compound  symmetry  functional  bulk modulus B [GPa]
BaSn2As2  P42mc  r2SCAN+rVV10  41
ordered Hf0.5Zr2.5WRe5  R3m, #160  DFT-r2SCAN  259
ordered Na0.5Li1.5MoTcO6  Pn-3, #201  r2SCAN+U  157
CoSiO4  I-4  DFT-r2SCAN  13